DFT (LDA) predicts that HfI<sub>6</sub>Ru [#162] has an elastic stiffness coefficient c<sub>33</sub> of 50.04 GPa, an elastic stiffness coefficient c<sub>44</sub> of 9.74 GPa and an isotropic Poisson ratio (VRH) of 0.233.
DFT (r2SCAN) gives stannite Cu<sub>2</sub>HgSiTe<sub>4</sub> an elastic stiffness coefficient c<sub>33</sub> of 71.15 GPa, an elastic stiffness coefficient c<sub>44</sub> of 33.57 GPa, an isotropic Poisson ratio (VRH) of 0.304, a longitudinal wave speed c<sub>L</sub> in a polycrystal of 3.659 km/s, a v<sub>t</sub> (polycrystal) of 1.942 km/s and a θ<sub>D</sub>^el of 212.7 K.
DFT (PBEsol) predicts that Li2BaSiO4 [I-42m] has an elastic stiffness coefficient c<sub>33</sub> of 131.0 GPa, an elastic stiffness coefficient c<sub>44</sub> of 29.11 GPa, an isotropic Poisson ratio (VRH) of 0.321, a longitudinal wave speed c<sub>L</sub> in a polycrystal of 5.778 km/s, a v<sub>t</sub> (polycrystal) of 2.970 km/s and a θ<sub>D</sub>^el of 430.4 K.
DFT (PBEsol) predicts that IrPd2NiGe2 [P-4m2] has an elastic stiffness coefficient c<sub>33</sub> of 328.1 GPa, an elastic stiffness coefficient c<sub>44</sub> of 37.29 GPa, a Drude ħω_p (rms average over x, y and z) of 3.971 eV, a free-carrier plasma energy in the ab plane of 4.220 eV, a free-carrier plasma energy in the c direction of 3.419 eV and a product of resistivity and electron mean free path, averaged over directions of 15.87 10⁻¹⁶ Ω m².
DFT (PBEsol) predicts that AlAs<sub>2</sub>Ga<sub>5</sub>Sb<sub>4</sub> [#156] has an elastic stiffness coefficient c<sub>33</sub> of 109.8 GPa, an elastic stiffness coefficient c<sub>44</sub> of 27.47 GPa, an isotropic Poisson ratio (VRH) of 0.269, an empirical Vickers hardness estimate of 4.391 GPa, a longitudinal wave speed c<sub>L</sub> in a polycrystal of 4.215 km/s and a v<sub>t</sub> (polycrystal) of 2.369 km/s.
DFT (PBEsol) gives Al<sub>3</sub>Au<sub>2</sub>Y [#191] an elastic stiffness coefficient c<sub>33</sub> of 237.5 GPa, an elastic stiffness coefficient c<sub>44</sub> of 56.20 GPa, a Drude ħω_p (rms average over x, y and z) of 5.391 eV, a free-carrier plasma energy in the ab plane of 5.523 eV, a free-carrier plasma energy in the c direction of 5.119 eV and a product of resistivity and electron mean free path, averaged over directions of 15.08 10⁻¹⁶ Ω m².
DFT (PBEsol) gives HgMgP<sub>4</sub>Sn<sub>2</sub> [#82] an elastic stiffness coefficient c<sub>33</sub> of 85.69 GPa, an elastic stiffness coefficient c<sub>44</sub> of 38.04 GPa, a Γ-point frequency of the computational cell's topmost phonon branch of 361.9 1/cm, an isotropic Poisson ratio (VRH) of 0.307, a longitudinal wave speed c<sub>L</sub> in a polycrystal of 4.536 km/s and a v<sub>t</sub> (polycrystal) of 2.391 km/s.
DFT (PBEsol) predicts that Al<sub>2</sub>NOSc<sub>4</sub>Zr<sub>2</sub> [#139] has an elastic stiffness coefficient c<sub>33</sub> of 229.3 GPa, an elastic stiffness coefficient c<sub>44</sub> of 65.56 GPa, an isotropic Poisson ratio (VRH) of 0.258, a longitudinal wave speed c<sub>L</sub> in a polycrystal of 7.066 km/s, a v<sub>t</sub> (polycrystal) of 4.035 km/s and a θ<sub>D</sub>^el of 523.0 K.
DFT (PBEsol) predicts that Mo<sub>6</sub>TiV [#123] has an elastic stiffness coefficient c<sub>33</sub> of 430.3 GPa, an elastic stiffness coefficient c<sub>44</sub> of 78.61 GPa, an isotropic Poisson ratio (VRH) of 0.326, a longitudinal wave speed c<sub>L</sub> in a polycrystal of 6.374 km/s, a v<sub>t</sub> (polycrystal) of 3.239 km/s and a θ<sub>D</sub>^el of 438.7 K.
DFT (PBEsol) gives BrClO<sub>2</sub>Sc<sub>2</sub> [#99] an elastic stiffness coefficient c<sub>33</sub> of 13.34 GPa, an elastic stiffness coefficient c<sub>44</sub> of 4.30 GPa and an isotropic Poisson ratio (VRH) of 0.240.
DFT (r2SCAN) gives Mg3Y2Lu [P4/mmm] an elastic stiffness coefficient c<sub>33</sub> of 60.95 GPa, an elastic stiffness coefficient c<sub>44</sub> of 48.22 GPa and an isotropic Poisson ratio (VRH) of 0.247.
DFT (PBEsol) predicts that CuNa<sub>2</sub>S<sub>4</sub>Sb [#121] has an elastic stiffness coefficient c<sub>33</sub> of 67.34 GPa, an elastic stiffness coefficient c<sub>44</sub> of 0.31 GPa and an isotropic Poisson ratio (VRH) of 0.432.
DFT (LDA) gives AgCl<sub>6</sub>Cu [#148] an elastic stiffness coefficient c<sub>33</sub> of 64.18 GPa, an elastic stiffness coefficient c<sub>44</sub> of 9.27 GPa, an isotropic Poisson ratio (VRH) of 0.403, a longitudinal wave speed c<sub>L</sub> in a polycrystal of 3.355 km/s, a v<sub>t</sub> (polycrystal) of 1.351 km/s and a θ<sub>D</sub>^el of 167.5 K.
vdW-DF2 gives CaInNi<sub>2</sub>Zn<sub>2</sub> [#164] an elastic stiffness coefficient c<sub>33</sub> of 48.12 GPa, an elastic stiffness coefficient c<sub>44</sub> of 22.47 GPa, an isotropic Poisson ratio (VRH) of 0.347, a longitudinal wave speed c<sub>L</sub> in a polycrystal of 3.652 km/s, a v<sub>t</sub> (polycrystal) of 1.766 km/s and a θ<sub>D</sub>^el of 219.8 K.
PBEsol+D3 gives MgGa2Se4 [P-42m] an elastic stiffness coefficient c<sub>33</sub> of 54.99 GPa, an elastic stiffness coefficient c<sub>44</sub> of 25.27 GPa, an isotropic Poisson ratio (VRH) of 0.305, a longitudinal wave speed c<sub>L</sub> in a polycrystal of 3.939 km/s, a v<sub>t</sub> (polycrystal) of 2.084 km/s and a θ<sub>D</sub>^el of 239.0 K.
DFT (PBEsol) predicts that AuBa<sub>2</sub>BrO<sub>2</sub> [#166] has an elastic stiffness coefficient c<sub>33</sub> of 65.38 GPa, an elastic stiffness coefficient c<sub>44</sub> of 11.99 GPa, an isotropic Poisson ratio (VRH) of 0.362, a longitudinal wave speed c<sub>L</sub> in a polycrystal of 3.224 km/s, a v<sub>t</sub> (polycrystal) of 1.501 km/s and a θ<sub>D</sub>^el of 169.4 K.
DFT (PBEsol) gives Pt<sub>6</sub>TiZn [#123] an elastic stiffness coefficient c<sub>33</sub> of 360.1 GPa, an elastic stiffness coefficient c<sub>44</sub> of 128.4 GPa, an isotropic Poisson ratio (VRH) of 0.319, a longitudinal wave speed c<sub>L</sub> in a polycrystal of 4.677 km/s, a v<sub>t</sub> (polycrystal) of 2.413 km/s and a θ<sub>D</sub>^el of 328.8 K.
DFT (PBEsol) gives MoNi<sub>2</sub>Si<sub>2</sub> [#127] an elastic stiffness coefficient c<sub>33</sub> of 389.2 GPa, an elastic stiffness coefficient c<sub>44</sub> of 102.3 GPa, an isotropic Poisson ratio (VRH) of 0.280, a longitudinal wave speed c<sub>L</sub> in a polycrystal of 7.172 km/s, a v<sub>t</sub> (polycrystal) of 3.965 km/s and a θ<sub>D</sub>^el of 578.0 K.
DFT (PBEsol) predicts that Ru<sub>2</sub>Sc<sub>3</sub>Zn [#123] has an elastic stiffness coefficient c<sub>33</sub> of 151.2 GPa, an elastic stiffness coefficient c<sub>44</sub> of 50.09 GPa, a Drude ħω_p (rms average over x, y and z) of 5.613 eV, a free-carrier plasma energy in the ab plane of 5.625 eV, a free-carrier plasma energy in the c direction of 5.590 eV and a product of resistivity and electron mean free path, averaged over directions of 8.948 10⁻¹⁶ Ω m².
PBEsol+D3 gives Cd<sub>2</sub>SeTe<sub>2</sub>Zn [#119] an elastic stiffness coefficient c<sub>33</sub> of 65.44 GPa, an elastic stiffness coefficient c<sub>44</sub> of 23.09 GPa, an isotropic Poisson ratio (VRH) of 0.354, a longitudinal wave speed c<sub>L</sub> in a polycrystal of 3.543 km/s, a v<sub>t</sub> (polycrystal) of 1.683 km/s and a θ<sub>D</sub>^el of 183.5 K.
HISS+SOC gives Ba<sub>6</sub>MgSe<sub>8</sub>Zn [#155] an elastic stiffness coefficient c<sub>33</sub> of 66.99 GPa, an elastic stiffness coefficient c<sub>44</sub> of 17.68 GPa, an isotropic Poisson ratio (VRH) of 0.267, a longitudinal wave speed c<sub>L</sub> in a polycrystal of 3.680 km/s, a v<sub>t</sub> (polycrystal) of 2.074 km/s and a θ<sub>D</sub>^el of 214.5 K.
DFT (r2SCAN) predicts that Hf<sub>2</sub>RhZr [#123] has an elastic stiffness coefficient c<sub>33</sub> of 173.8 GPa, an elastic stiffness coefficient c<sub>44</sub> of 68.70 GPa, an isotropic Poisson ratio (VRH) of 0.322, a longitudinal wave speed c<sub>L</sub> in a polycrystal of 4.175 km/s, a v<sub>t</sub> (polycrystal) of 2.140 km/s and a θ<sub>D</sub>^el of 264.4 K.
hybrid DFT (HSE06) gives Bi<sub>2</sub>Mg<sub>4</sub>O [#139] an elastic stiffness coefficient c<sub>33</sub> of 107.6 GPa, an elastic stiffness coefficient c<sub>44</sub> of 24.31 GPa, an isotropic Poisson ratio (VRH) of 0.286, a longitudinal wave speed c<sub>L</sub> in a polycrystal of 4.008 km/s, a v<sub>t</sub> (polycrystal) of 2.194 km/s and a θ<sub>D</sub>^el of 267.3 K.
DFT (PBEsol) gives CdRh<sub>5</sub> [#123] an elastic stiffness coefficient c<sub>33</sub> of 341.7 GPa, an elastic stiffness coefficient c<sub>44</sub> of 124.5 GPa, an isotropic Poisson ratio (VRH) of 0.287, a longitudinal wave speed c<sub>L</sub> in a polycrystal of 5.682 km/s, a v<sub>t</sub> (polycrystal) of 3.103 km/s and a θ<sub>D</sub>^el of 424.6 K.
DFT (LDA) predicts that Ba<sub>2</sub>F<sub>2</sub>OSe<sub>2</sub>Zn<sub>2</sub> [#139] has an elastic stiffness coefficient c<sub>33</sub> of 89.81 GPa, an elastic stiffness coefficient c<sub>44</sub> of 41.68 GPa, an isotropic Poisson ratio (VRH) of 0.305, a longitudinal wave speed c<sub>L</sub> in a polycrystal of 4.537 km/s, a v<sub>t</sub> (polycrystal) of 2.403 km/s and a θ<sub>D</sub>^el of 305.0 K.
DFT (PBEsol) predicts that C<sub>4</sub>TaTi<sub>2</sub>W [#160] has an elastic stiffness coefficient c<sub>33</sub> of 541.4 GPa, an elastic stiffness coefficient c<sub>44</sub> of 236.1 GPa, an isotropic Poisson ratio (VRH) of 0.223, a longitudinal wave speed c<sub>L</sub> in a polycrystal of 7.609 km/s, a v<sub>t</sub> (polycrystal) of 4.541 km/s and a θ<sub>D</sub>^el of 689.0 K.
DFT (PBEsol) gives In<sub>4</sub>Sc<sub>3</sub>Y [#139] an elastic stiffness coefficient c<sub>33</sub> of 92.98 GPa, an elastic stiffness coefficient c<sub>44</sub> of 57.65 GPa, an isotropic Poisson ratio (VRH) of 0.285, a longitudinal wave speed c<sub>L</sub> in a polycrystal of 4.311 km/s, a v<sub>t</sub> (polycrystal) of 2.363 km/s and a θ<sub>D</sub>^el of 277.5 K.
rVV10 predicts that Pt<sub>3</sub>SSe<sub>4</sub>Te [#156] has an elastic stiffness coefficient c<sub>33</sub> of 42.33 GPa, an elastic stiffness coefficient c<sub>44</sub> of 25.71 GPa and an isotropic Poisson ratio (VRH) of 0.268.
rVV10 predicts that S<sub>2</sub>V<sub>3</sub> [#139] has an elastic stiffness coefficient c<sub>33</sub> of 65.84 GPa, an elastic stiffness coefficient c<sub>44</sub> of 15.61 GPa and an isotropic Poisson ratio (VRH) of 0.245.
DFT (PBEsol) predicts that ε-dititanium nitride has an elastic stiffness coefficient c<sub>33</sub> of 458.3 GPa, an elastic stiffness coefficient c<sub>44</sub> of 148.4 GPa and an isotropic Poisson ratio (VRH) of 0.256.
PBE0 gives ScSeH [P-6m2] an elastic stiffness coefficient c<sub>33</sub> of 220.1 GPa, an elastic stiffness coefficient c<sub>44</sub> of 79.42 GPa, an isotropic Poisson ratio (VRH) of 0.192, a longitudinal wave speed c<sub>L</sub> in a polycrystal of 6.397 km/s, a v<sub>t</sub> (polycrystal) of 3.950 km/s and a θ<sub>D</sub>^el of 541.2 K.
CAM-B3LYP+SOC predicts that BaCa<sub>3</sub>O<sub>4</sub> [#123] has an elastic stiffness coefficient c<sub>33</sub> of 171.6 GPa, an elastic stiffness coefficient c<sub>44</sub> of 58.16 GPa, an isotropic Poisson ratio (VRH) of 0.245, a longitudinal wave speed c<sub>L</sub> in a polycrystal of 6.489 km/s, a v<sub>t</sub> (polycrystal) of 3.769 km/s and a θ<sub>D</sub>^el of 493.0 K.